First-principles data

When Al2CoRu (space group P4/mmm, #123) is calculated with r2SCAN, the universal anisotropy index is 0.07. When Ag2Ba6O (space group Pc, #7) is calculated with r2SCAN, the net moment is 0.00 μB/atom. We ran r2SCAN on AuCuLa2Mg4 (space group Amm2, #38) and found that its field gradient Vzz (Au) is 32.3 ×10²¹ V/m² and its field gradient's asymmetry (Au) is 0.02. We ran r2SCAN on Mn3Pt12Si (space group P4/mmm, #123) and found that its field gradient Vzz (Si) is -0.33 ×10²¹ V/m².